crystal	system	theory	remark	result
V:Hf₀.₅Zr₀.₅O₂, monoclinic P21/c, with V on 12.5% and compensating vacancies on 3.12% of the cation sites	stress-free, one quasi-random Zr14Hf13V4O64 cell	HSE06 on r²SCAN+rVV10 geometries	not checked against measurements	calculated band gap (counting any defect levels) 3.55 eV
ZrO₂ in the polar orthorhombic Pca2_1 structure with V replacing 12.5% of the cations and 3.12% of the cation sites left empty for charge compensation	stress-free, one quasi-random Zr27V4O64 cell	DFT (LDA)	not checked against measurements	calculated band gap (counting any defect levels) 2.07 eV
monoclinic (P21/c) HfO2 with Y on 6.25% of the cation sites and compensating vacancies on 1.56% of the O sites	clamped to the polar phase's (001) plane at 0% biaxial strain, in its own lowest orientation, one quasi-random Hf30Y2O63 cell	HSE06 on r²SCAN+rVV10 geometries	not checked against measurements	calculated band gap (counting any defect levels) 5.15 eV
perovskite SrHfO3	(001) film at -1% biaxial strain, space group P21/m	DD-PBE0 on r²SCAN+rVV10 geometries	not checked against measurements	calculated band gap 6.41 eV
antipolar orthorhombic (Pbca) HfO2 with Ti on 6.25% of the cation sites	clamped to the polar phase's (001) plane at -1% biaxial strain, in its own lowest orientation, one quasi-random Hf30Ti2O64 cell	r²SCAN+rVV10	not checked against measurements	calculated band gap (counting any defect levels) 3.45 eV
layered hexagonal (held flat) AlN with Lu on 33.3% of the cation sites	stress-free, one quasi-random Al32Lu16N48 cell	HSE06 on r²SCAN+rVV10 geometries	this method missed its lab check	calculated band gap (counting any defect levels) 2.69 eV
polar orthorhombic Hf₀.₅Zr₀.₅O₂ (space group Pca2₁)	(001) film at 0% biaxial strain, one quasi-random Hf16Zr16O64 cell, lowest unconstrained path found for polarization reversal in 32 formula units	HSE06 on r²SCAN+rVV10 geometries	-	calculated band gap (at the transition state) 5.80 eV
polar orthorhombic (Pca21) HfO2 with Cd on 3.12% of the cation sites and compensating vacancies on 1.56% of the O sites	stress-free, one quasi-random Hf31CdO63 cell, uniform polarization reversal through the tetragonal structure	HSE06 on r²SCAN+rVV10 geometries	-	calculated band gap (at the transition state) 5.23 eV
tetragonal (P42/nmc) Hf0.5Zr0.5O2 with Ce on 6.25% of the cation sites	clamped to the polar phase's (111) plane at +3% biaxial strain, in its own lowest orientation, one quasi-random Hf15Zr15Ce2O64 cell	DFT-PBEsol	not checked against measurements; the tetragonal cell is distorted, and is tetragonal only on average	calculated band gap (counting any defect levels) 2.14 eV
anatase TiO₂ co-doped with 4 Sc and 4 Sb on Ti sites per 8 formula units	lowest arrangement found, stress-free, space group I-4m2	DD-PBE0 on r²SCAN+rVV10 geometries	not checked against measurements	calculated band gap 5.28 eV
antipolar orthorhombic (Pbca) ZrO2 with La on 6.25% of the cation sites and compensating vacancies on 1.56% of the O sites	stress-free, one quasi-random Zr30La2O63 cell	HSE06 on r²SCAN+rVV10 geometries	not checked against measurements	calculated band gap (counting any defect levels) 5.00 eV
monoclinic Hf₀.₅Zr₀.₅O₂, space group P21/c, doped with samarium (12.5% of cation sites) and containing 3.12% compensating oxygen vacancies	stress-free, one quasi-random Hf14Zr14Sm4O62 cell	DFT-HSE06	not checked against measurements; 4f levels left out	calculated band gap (counting any defect levels) 5.25 eV
ZrO₂ in the polar orthorhombic Pca2_1 structure with Y replacing 6.25% and Ti replacing 3.12% of the cations, charge-balanced by vacancies on 1.56% of the O sites	stress-free, one quasi-random Zr29Y2TiO63 cell, uniform polarization reversal through the tetragonal structure	HSE06 on r²SCAN+rVV10 geometries	-	calculated band gap (at the transition state) 4.49 eV
Pca2₁ Hf₀.₅Zr₀.₅O₂ with 6.25% Gd on cation sites, compensated by vacancies on 1.56% of O sites	(001) film at -1% biaxial strain, one quasi-random Hf15Zr15Gd2O63 cell	HSE06 on r²SCAN+rVV10 geometries	not checked against measurements; 4f levels left out	calculated band gap (counting any defect levels) 4.89 eV
polar orthorhombic (Pca21) Hf0.5Zr0.5O2 with Ca on 3.12% of the cation sites and compensating vacancies on 1.56% of the O sites	(001) film at +3% biaxial strain, one quasi-random Zr16Hf15CaO63 cell, uniform polarization reversal with the polar and spacer layers swapping roles	HSE06 on r²SCAN+rVV10 geometries	-	calculated band gap (at the transition state) 5.11 eV
Zn+V co-substituted rocksalt AlN (cation-site fractions: 33.3% Zn, 16.7% V)	stress-free, one quasi-random Al24Zn16V8N48 cell	r²SCAN+rVV10	the same calculation in HSE06 missed its lab check	calculated band gap (counting any defect levels) 0.54 eV
ZrO₂, tetragonal, S.G. P42/nmc	clamped to the polar phase's (011) plane at -2% biaxial strain, in its own lowest orientation	DFT (LDA)	not checked against measurements	calculated band gap 3.98 eV
monoclinic Hf₀.₅Zr₀.₅O₂, space group P21/c, doped with yttrium (6.25% of cation sites) and containing 1.56% compensating oxygen vacancies	clamped to the polar phase's (111) plane at +2% biaxial strain, in its own lowest orientation, one quasi-random Hf15Zr15Y2O63 cell	r²SCAN+rVV10	not checked against measurements	calculated band gap (counting any defect levels) 4.10 eV
180° polarization domain wall on the (010) plane of orthorhombic HfO₂ (space group No. 29, Pca2_1)	with the tetragonal pattern kept and the polar layers shifted by half a cell, at -1% biaxial strain across the polar axis	r²SCAN+rVV10	not checked against measurements	calculated band gap (of a single domain, on the supercell's k-mesh) 4.99 eV; calculated band gap (with the walls, on the supercell's k-mesh) 4.92 eV; valence band edge relative to a single domain's 0.07 eV; conduction band edge relative to a single domain's 0.00 eV
wz-GaN with a cation-site La concentration of 25%	stress-free, one quasi-random Ga36La12N48 cell	r²SCAN+rVV10	the same calculation in HSE06 missed its lab check	calculated band gap (counting any defect levels) 1.54 eV
perovskite-phase SrTiO₃ with Hf occupying 1 of the Ti sites in 4 formula units	(001) film clamped to the lattice of SrMoO3, space group P1	DD-PBE0 on r²SCAN+rVV10 geometries	not checked against measurements; for one orientation of the dopants	calculated band gap 4.02 eV
monoclinic Hf₀.₅Zr₀.₅O₂, space group P21/c, doped with strontium (3.12% of cation sites) and containing 1.56% compensating oxygen vacancies	clamped to the polar phase's (001) plane at -3% biaxial strain, in its own lowest orientation, one quasi-random Zr16Hf15SrO63 cell	HSE06 on r²SCAN+rVV10 geometries	not checked against measurements	calculated band gap (counting any defect levels) 5.36 eV
periodic stack of TiO₂ and ZrO₂ (001) layers sharing one rutile lattice	3 and 1 cation planes in turn, stress-free, space group Imma	DD-PBE0 on r²SCAN+rVV10 geometries	not checked against measurements	calculated band gap 3.48 eV
Ce-substituted HfO₂ with the tetragonal P42/nmc structure and an Ce cation fraction of 6.25%	clamped to the polar phase's (001) plane at -2% biaxial strain, in its own lowest orientation, one quasi-random Hf30Ce2O64 cell	r²SCAN+rVV10	not checked against measurements	calculated band gap (counting any defect levels) 2.65 eV
ZnO (wurtzite)	(0001) film at -3% biaxial strain	HSE06 on r²SCAN+rVV10 geometries	this method missed its lab check	calculated band gap 2.52 eV
Pca2₁ HfO₂ with 3.12% Ca on cation sites, compensated by vacancies on 1.56% of O sites	(001) film at -2% biaxial strain, one quasi-random Hf31CaO63 cell, lowest unconstrained path found for polarization reversal in 32 formula units	HSE06 on r²SCAN+rVV10 geometries	-	calculated band gap (at the transition state) 5.36 eV
HfO₂ in the polar orthorhombic Pca2_1 structure with Gd replacing 6.25% and Si replacing 3.12% of the cations, charge-balanced by vacancies on 1.56% of the O sites	stress-free, one quasi-random Hf29Gd2SiO63 cell	r²SCAN+rVV10	not checked against measurements; 4f levels left out	calculated band gap (counting any defect levels) 4.48 eV
antipolar Pbca-ZrO₂ with 3.12% of the host cations replaced by calcium and 1.56% of the oxygen sites left vacant to compensate	clamped to the polar phase's (001) plane at +1% biaxial strain, in its own lowest orientation, one quasi-random Zr31CaO63 cell	DFT (LDA)	not checked against measurements	calculated band gap (counting any defect levels) 3.63 eV
Si-substituted anatase TiO₂ (1 Si on Ti sites per 8 formula units)	(101) film at 0% biaxial strain, space group P-42m	HSE06 on r²SCAN+rVV10 geometries	not checked against measurements	calculated band gap 3.34 eV
layered hexagonal phase of GaN with a lanthanum cation fraction of 16.7%, constrained to stay flat	clamped to the wurtzite phase's (0001) plane at +3% biaxial strain, one quasi-random Ga40La8N48 cell	DFT-r2SCAN	the same calculation in HSE06 missed its lab check	calculated band gap (counting any defect levels) 1.45 eV